Calculated properties

the gas-phase protolysis RhCp(CO)2 + HBr → RhBr(CO)2 + CpH by ωB97X-D3(BJ) → singlet TS entropy relative to isolated reactants (T = 298 K, p = 1 bar) -148.4 J/(mol K), ZPVE term in the enthalpy barrier for the singlet channel with respect to infinitely separated reactants -2.1 kJ mol⁻¹